Simulation summary

r²SCAN+rVV10 run on silicon-rich hydrogenated amorphous silicon nitride (SiN:H) with 13% H (modelled as Si52N56H16), reaction Si-Si + HF → Si-F + H-Si of one molecule with one Si-Si bond, at one 2.6 Å bond picked for a low transition state, with the attacked Si bonded to 2 N and 2 Si, and the leaving Si to 1 N and 3 Si at angles of 109°, 112° and 126° to the bond, in the product (remark: the glass is a bond-switching model) finished: interatomic distance between the attacked and leaving silicon atoms = 3.28 angstrom, distance of the molecule's fluorine atom from the attacked silicon atom = 1.65 angstrom, separation between the incoming molecule's F and the transferred H = 2.07 angstrom, distance between the leaving-group silicon and the transferring hydrogen = 1.49 angstrom
r²SCAN+rVV10 run on initially bare TiN(111), ending in Ti, after replacing 6.5 N per nm² by 3 Cl each, surface unit cell of 0.93 nm² (remark: a rebuilt layer, which a real surface needn't reach; from a provisional projection; r2SCAN+rVV10's magnetism here may be an artefact; the slab may be too thin) finished: avg. ICOHP (Ti–N back bonds, intact), before modification, surface Ti binding 1 added Cl = -3.15 eV, average Ti-N back-bond ICOHP after surface modification (unbroken bonds, surface Ti with 1 added Cl) = -3.28 eV
rev-vdW-DF2//r²SCAN+rVV10 run on hydroxylated monoclinic HfO2(001), with 7.6 bridging OH per nm², after replacing 5.7 OH per nm² by Cl, removal of one surface atom as HfCl4(g), surface unit cell of 1.05 nm² (remark: not checked against measurements; an upper bound) finished: removal energy at the easiest site found, with any ligands taken from the surface = 3.42 eV
LAK with a full core hole on r²SCAN geometries run on amorphous oxide with a metal composition of In:Ga:Zn = 2:1:1, O atom (neighbours Zn at 1.99 Å (which has 4 O), In at 2.08 Å (5 O), In at 2.08 Å (5 O); 2.75 Å from the defect) at an O vacancy (charge 0; the missing O was bonded to 1 In and 2 Ga; nearest metals Ga at 1.6 Å, Ga at 1.6 Å, In at 2.1 Å, Zn at 3.2 Å and In at 3.2 Å) (remark: such values missed their lab check; a learned potential made the glass) finished: oxygen K-edge absorption threshold shift ΔE relative to the same atom in the absence of the defect = -0.43 eV, O K-edge XAS spectral centroid relative to that of the same atom in the absence of the defect = -0.20 eV
ωB97M-V//ωB97X-D3(BJ) run on gaseous CF3CF2CH3, name: 1,1,1,2,2-pentafluoropropane (remark: not checked against measurements; the ion is at best metastable) finished: adiabatic EA with a considerably stretched optimized anion = -0.92 eV, vertical detachment energy of the anion (strongly elongated geometry) = 2.42 eV
r²SCAN+rVV10 run on polar orthorhombic (Pca21) ZrO2 with Al on 6.25% of the cation sites and Ta on 6.25% of the cation sites, film orientation (001), biaxial strain -2%, alloy model: one Zr28Al2Ta2O64 SQS, domain state: single, tensor axes: 1 = long axis, 3 = P direction from the fluorite reference (remark: functionals disagree widely) finished: clamped-ion piezoelectric constant e33 = 0.64 C/m², internal-strain part of the piezoelectric stress constant e33 = -1.54 C/m²
LAK on r²SCAN geometries run on amorphous oxide with a metal composition of In:Ga:Zn = 1:3:2, Ga atom (bonded to 5 O; 3.46 Å from the defect) at interstitial H (charge -1; as a hydroxyl; nearest metals Zn at 2.3 Å, Ga at 2.4 Å, Ga at 2.4 Å, In at 2.8 Å and In at 3.2 Å) (remark: such values missed their lab check; a learned potential made the glass; metals trap two of the electrons, and in HSE06 such forms are almost never as stable as charge +1; includes a lasting rearrangement of the glass) finished: ⁷¹Ga QCC (C_Q) = 9.5 MHz
r2SCAN run on rough fcc Cu(111) surface with 0.75 monolayer of self-adatoms randomly distributed over lattice sites, configurational average (2 samples), supercell area A = 89 Å² (remark: not checked against measurements) finished: share of surface-reflected electrons that conserve k∥ = 0.48, interband reflection probability of electrons = 0.00
LAK + Boltzmann transport with a constant relaxation time run on Cu4NaS4 (No. 164), geometry optimized at the r²SCAN level (remark: the same calculation in r2SCAN missed its lab check on Hall coefficients for a constant mean free path; so anisotropic that a polycrystal's value can lie far from the mean; numerically unsure, as it hardly conducts in one direction) finished: ordinary Hall coefficient R_0 at 295 K in a weak field parallel to a (negative for electron-like carriers) = 10.9 ×10⁻¹⁰ m³/C, initial slope dρ_H/dB of the ordinary Hall resistivity at 295 K for B ∥ c (negative if electron-like) = 10.5 ×10⁻¹⁰ m³/C, ordinary Hall effect (OHE) coefficient averaged over orientations at 295 K (weak field, negative for electrons) = 10.8 ×10⁻¹⁰ m³/C
r²SCAN ΔSCF run on amorphous In-Ga-Zn oxide (In:Ga:Zn = 2:2:1), O atom (neighbours Zn at 1.96 Å (which has 4 O), In at 2.04 Å (6 O), In at 2.23 Å (5 O); 2.63 Å from the defect) at interstitial H (charge -1; as H on metal; nearest metals In at 1.8 Å, In at 2.1 Å, Ga at 3.3 Å, Zn at 3.4 Å and In at 3.6 Å) (remark: not checked against measurements; a learned potential made the glass; usually not the lowest form at this charge; without the cell's charged background, about 0.2 eV higher per unit of positive charge) finished: O 1s XPS binding energy shift vs. the mean over O atoms in the defect-free film = -0.94 eV
r²SCAN+rVV10 run on (101) surface of α-cristobalite SiO2 with 4.9 Q³ silanols/nm², gain peak (mostly the antisymmetric C-H stretch of CH3 bonded to N; the higher in wavenumber of 2 such) in the infrared difference spectrum (after less before, reacting groups only, field normal to the surface, 20 cm-1 line width) of the step O-H* + SiMe2(NMe2)2 → O-SiMe(NMe2)2* + CH4, 1.6 nm² supercell (remark: such values missed their lab check in r2SCAN+rVV10; the product may have lower forms) finished: harmonic frequency ω = 3106 1/cm
DD-r²SCAN run on zincblende Si0.5Ge0.5, substitutional B impurity at the Si site complexed with a missing Si atom (B_Si–v_Si), alloy with ordered site occupancies, energetically preferred defect structure taken separately for each charge (remark: the spin is unsure; the pair may not be bound; not checked against measurements) finished: (−/2−) level relative to the valence band maximum = 0.77 eV, pressure derivative of the (-1/-2) level position above the valence-band maximum = -10 meV/GPa, pressure coefficient of E_C − ε(-1/-2) = -7 meV/GPa
binary-encounter-Bethe (BEB) theory on Hartree-Fock orbitals with an ωB97M-V threshold run on gaseous Bi(SiH3), name: (silyl)bismuth (remark: not checked against measurements) finished: electron-impact total ionization cross section (TICS) at 8 eV = 0.138 Å², electron-impact total ionization cross section (TICS) at 10 eV = 1.20 Å², electron-impact total ionization cross section (TICS) at 12 eV = 2.48 Å², electron-impact total ionization cross section (TICS) at 15 eV = 4.29 Å², electron-impact total ionization cross section (TICS) at 20 eV = 6.73 Å², electron-impact total ionization cross section (TICS) at 30 eV = 9.44 Å²
HSE06 on r²SCAN geometries run on amorphous In-Zn oxide (In:Zn = 1:1), O atom (bonded to 2 In and 1 Zn; 3.14 Å from the defect) at an O vacancy holding two H (charge 0; as two H on metals; the missing O was bonded to 4 In; nearest metals In at 2.1 Å, In at 2.2 Å, In at 2.2 Å, In at 2.3 Å and Zn at 3.5 Å) (remark: such values missed their lab check; a learned potential made the glass) finished: ¹⁷O NMR quadrupolar coupling parameter C_Q = 3.78 MHz
r²SCAN+rVV10//rev-vdW-DF2 run on surface reaction NH3* + Cl* → NH2* + HCl* on the Si-terminated NiSi2(111) surface (remark: not checked against measurements) finished: reaction energy relative to isolated adsorbed species, without coadsorbate interactions = 1.26 eV
r²SCAN+rVV10 on rescaled r²SCAN geometries run on molybdenum (No. 229), Br in an interstitial position (Br_i), lowest-energy site, Br referenced to gas-phase Br2 (remark: not checked against measurements; the small cell strains the interstitial, raising its energy) finished: solution energy without ZPE correction = 8.55 eV, solution energy including r2SCAN zero-point energy = 8.59 eV
r²SCAN+rVV10//rev-vdW-DF2 run on Al(C2H5)F2* → AlF2* + C2H5* on Al-terminated RuAl(100) (remark: the same calculation in rev-vdW-DF2 missed its lab check) finished: activation energy from the adsorbed reactant = 1.61 eV, apparent activation barrier, referenced to the gas-phase reactant = -1.20 eV
HSE06 at r²SCAN's lattice run on baddeleyite (zirconium(IV) oxide), substitutional N impurity at the O site complexed with a substitutional N impurity at the O site (N_O–N_O), q = +4, 3-coordinate O site, point group C1 finished: length of the defect's N-N bond = 1.103 angstrom
HSE06 (partly with r²SCAN force constants) + T-matrix and Boltzmann transport run on beta-gallium sesquioxide (No. 12), oxygen vacancies, 3-coordinated O site shared by two Ga octahedra, 1×10²⁰ defects per cm³ with charge +2, phonon scattering by electrons and holes omitted, orientational average (remark: the same calculation in r2SCAN missed its lab check on dopants that give free carriers; the defect's scattering is probably a little low; a lower structure may have been missed; this charge state may not be the stable one) finished: κ_L at 200 K = 16.6 W/(m·K), κ_L at 400 K = 9.04 W/(m·K), κ_L at 600 K = 6.38 W/(m·K)
ωB97M-V//ωB97X-D3(BJ) run on the gas-phase dissociation AlMeBr2⁻ → AlBr2⁻ + CH3 (remark: not checked against measurements) finished: energy change on dissociation at 0 K = 1.87 eV
rev-vdW-DF2 on r²SCAN+rVV10 geometries run on phosphorus-doped oxide (PSG) with 1 P per 8 Si (Si32P4O74 cell), one Kr atom, in the ring of 7 Si, 2 P and 9 O forming one cell's limiting constriction, whose centre lies 1.93 Å from the nearest atom of the undistorted network, shortest contact 2.66 Å for Kr···O (remark: not checked against measurements; the glass is a bond-switching model) finished: permeation energy barrier ΔE_perm (top of the easiest pathway through the glass, with the free gas as zero) = 1.89 eV, diffusion barrier (highest point on the lowest-barrier path through the glass, relative to the lowest-energy site) = 2.10 eV
HSE06 ΔSCF on r²SCAN+rVV10 geometries run on (0001) face of beta-Si3N4 bearing 6.0 NH2 and 6.0 NH species per square nanometre, N atom (in C4H15HfN4; bonded to H, N and Hf; accepting an H bond from N) of the adsorbed product of the step N-Hf(NMe2)3* + N2H4 → N-Hf(NMe2)2(NHNH2)* + HNMe2 (earlier: Hf(NMe2)4 binds at N-H and loses NMe2 as HNMe2), surface coverage 0.67 nm⁻² (remark: its lab check passed, but had no case like this; the product may have lower forms) finished: E_B(N 1s) (adsorbate-free surface E_vac = 0, calibrated to one experimental line) = 402.03 eV, N 1s binding energy shift relative to the substrate peak = 1.60 eV
HSE06-D3(BJ)//r²SCAN+rVV10 run on (110) MgF2, reaction Mg(CH3)* + F* + Al(CH3)3(g) → Mg(CH3)2* + AlF(CH3)2(g) at a top Mg atom (originally bonded to 5 F), surface unit cell of 1.58 nm² (remark: not checked against measurements; a state may be metastable) finished: ΔE_rxn for the ligand-uptake step = 1.48 eV
r2SCAN run on CsCl-type RhAl(110)–Cl–CsCl-type RhAl(110) junction with 8 Cl atoms per nm², layers listed bottom to top, close-packed directions aligned (remark: an idealized interface) finished: mean Bader charge of the interlayer's Cl atoms = -0.73 e, d_min(Cl-Al) = 2.42 angstrom, d_min(Cl-Rh) = 2.55 angstrom